Simulation summary

Compound	Space group	Case	Method	Remark	²⁷Al quadrupolar coupling constant [MHz]	Voronoi spin population of the atom [electrons]
α-Al2O3	R-3c	interstitial H next to interstitial H, charge +1, spin 1/2, about C1 symmetry, nucleus: Al with 6 O at 1.90 to 1.93 Å and 1 H at 1.98 Å, 1.98 Å from the atom with the most spin	r2SCAN on HSE06 geometries	this charge is never the stable one	0.28	-0.003
wurtzite aluminium nitride	P63mc, No. 186	aluminum vacancy defect paired with oxygen replacing nitrogen (VAl–ON), charge 0, spin 1, about Cs symmetry, nucleus: Al with 4 N at 1.88 to 1.89 Å, 1.88 Å from the atom with the most spin, mean of 2 alike	PBEsol on HSE06 geometries	-	2.63	0.005